Task: estimate the r2SCAN+rVV10 shifted to the HSE06 gap result for dibasic lead sulfate (Pb₃O₂(SO₄)) [P2₁/m, No. 11].
Answer: index of refraction at 589 nm for light polarized perpendicular to the ab-plane 2.09, real part of the refractive index for E ∥ a at 589 nm 2.20 and nb(589 nm) 2.20

Task: estimate the r2SCAN meta-GGA result for Fe5Co24 [I-43m].
Answer: nearest-neighbour Co–Co distance 2.22 Å and closest Fe–Co contact distance 2.43 Å